Crystal	Symmetry	Theory	Remark	Magnetization M [μB/atom]
Ga8MnSc2	P4/mmm	DFT-r2SCAN	-	0.00
Co2Mo2NbB5	Cmcm	DFT-r2SCAN	-	0.00
FeMn3Nb2	Ama2	DFT-r2SCAN	-	0.00
RhPtBi3Te	P21	DFT-r2SCAN	-	0.00
SrLi2O2	P-3m1	DFT-r2SCAN	-	0.00
SnPtHoLi	F-43m	DFT-PBE	4f moments left out	0.00
PdCs2I4Br2	I4/mmm	DFT-r2SCAN	-	0.00
PdMnF6	P-31c	r2SCAN+U	-	0.00
MnTaO3F	Pmn21	r2SCAN+U	-	0.00
Ta2Pb5O8I4	P1	r2SCAN+rVV10	-	0.00
NaSiH3	R3m	DFT-PBE	-	0.00
FeNa5S4	I-42m	DFT-r2SCAN	-	0.00
Y2Li3P3	R-3m	DFT-r2SCAN	-	0.00
VO2	P21/c	r2SCANh	-	0.33
CdSrPF	P4/nmm	DFT-r2SCAN	-	0.00
SnY	I41/amd	DFT-r2SCAN	-	0.00
Hg2SO4	P2/c	DFT-HSE06	-	0.00
PdK2Br6	Fm-3m	r2SCAN+rVV10	-	0.00
RbNa2CrO4	I-42m	r2SCAN+U	-	0.00
OsVF8	C2/m	r2SCAN+U	the magnetic order is undecided	0.00
RhEr2Ge2	C2/m	DFT-PBE	4f moments left out	0.00
ScYLa2O6	P21/c	DFT-PBE	-	0.00
Cr2O5	Pmmn	r2SCAN+U	-	0.00
CsAg(NO3)2	C2/m	r2SCAN+rVV10	-	0.00